First-principles data

Zr2NiAl in P21/m | DFT (r2SCAN) | optical dielectric constant (real part, 633 nm): 3.5 | imaginary dielectric function ε2(633 nm): 21
ScIrGa2 in Cmcm | DFT (r2SCAN) | optical dielectric constant (real part, 633 nm): -4.4 | imaginary dielectric function ε2(633 nm): 17
CuZnP in P3m1 | DFT (r2SCAN) | optical dielectric constant (real part, 633 nm): 16 | imaginary dielectric function ε2(633 nm): 13
Mn3FeN in Pm-3m | DFT (r2SCAN) | optical dielectric constant (real part, 633 nm): 3.4 | imaginary dielectric function ε2(633 nm): 18